ordered W0.5Mo0.5Al5 [P312, No. 149] by r²SCAN → density of states within about 0.4 eV of the Fermi level 0.175 states/eV per atom
ordered Sn0.25Ge0.125Si0.625 [P3m1, No. 156] by GGA-PBEsol (remark: without LO-TO splitting) → top optical phonon 454 cm-1